First-principles data

Calculations on a film of PrHg(110) on CaO2(001) with r2SCAN+rVV10 with HSE06 band edges (remark: this method failed a lab check: a barrier's change between two metals on one substrate; 4f levels left out) yield a ΦBn of 1.47 eV and a ΦBp of 3.64 eV.
With r2SCAN+rVV10, we obtain for a film of Li(100) on NbIr(110), lattice match 3 an ideal work of separation of 2.37 J m-2, a shortest interfacial contact distance of 2.54 angstrom and a ΔΦ (Li relative to NbIr) of -1.70 eV.
With r2SCAN+rVV10 with HSE06 band edges, we obtain for LaOBr(001) on a Ba2ZrO4(001) substrate a hole barrier from LaOBr into Ba2ZrO4 of -2.69 eV and an electron barrier from Ba2ZrO4 into LaOBr of -2.28 eV.
With r2SCAN+rVV10, we obtain for a film of Be(0001) on hexagonal BN(0001) a shortest interfacial contact distance of 3.50 angstrom and an interface dipole barrier of 0.529 eV.
Calculations on P63/m Ba4Ta2O9(10-12) on P63mc AlN(10-10), fit 3 with r2SCAN+rVV10 with HSE06 band edges yield a hole barrier from Ba4Ta2O9 into AlN of -1.04 eV and an electron barrier from AlN into Ba4Ta2O9 of -1.09 eV.
With r2SCAN+rVV10 with HSE06 band edges, we obtain for AlSb(110) on a Ta3N5(001) substrate a hole barrier from AlSb into Ta3N5 of 1.56 eV and an electron barrier from Ta3N5 into AlSb of 0.879 eV.
Calculations on a film of InGaSb2(100) [zincblende (110)] on Sr4P2O(001) with r2SCAN+rVV10 yield an ideal work of separation of 0.654 J m-2, a shortest interfacial contact distance of 2.48 angstrom and an interface dipole barrier of 1.61 eV.
With r2SCAN+rVV10, we obtain for a film of MgS(100) on cubic CdS(100) an ideal work of separation of 0.441 J m-2, a shortest interfacial contact distance of 2.65 angstrom and an interface dipole barrier of -0.623 eV.
Calculations on P4/ncc Sr3SiO5(100) on P-1 HfZrO4(101) [baddeleyite (-101)] with r2SCAN+rVV10 with HSE06 band edges yield a hole barrier from Sr3SiO5 into HfZrO4 of 0.986 eV and an electron barrier from HfZrO4 into Sr3SiO5 of 1.23 eV.
Calculations on R-3m Ba3P2O8(0001) on Pnna BiNbO4(010) with r2SCAN+rVV10 with HSE06 band edges yield a hole barrier from Ba3P2O8 into BiNbO4 of -0.473 eV and an electron barrier from BiNbO4 into Ba3P2O8 of 2.44 eV.
With r2SCAN, we obtain for the (101) Cu4Li surface (I4/m, No. 87) a work function φ of 3.37 eV.
With r2SCAN+rVV10, we obtain for NbTa2Te6 (C2/m, No. 12) an average volume per atom of 26.8 A^3/atom.
Calculations on LiCo3Ga4 (Pmmm) with r2SCAN yield a crystallographic density Dx of 7.92 g cm⁻³, a formation energy ΔEcp relative to the most competing phases of 57 meV atom⁻¹, an E_coh of 3.57 eV/atom and a N(EF) of 0.34 per eV per atom.
With r2SCAN+rVV10, we obtain for a film of CaGe2O5(010) on rhombohedral Al2O3(01-12), lattice match 2 an ideal work of separation of 1.31 J m-2, a shortest interfacial contact distance of 1.80 angstrom and an interface dipole barrier of -0.184 eV.
Calculations on the (211) surface of L12 YAl3 (Pm-3m) with r2SCAN yield a work function φ of 3.79 eV.
Calculations on a film of Ta2B(001) on Sr3Sn2O7(100) with r2SCAN+rVV10 yield a shortest interfacial contact distance of 2.06 angstrom and an interface dipole barrier of 4.10 eV.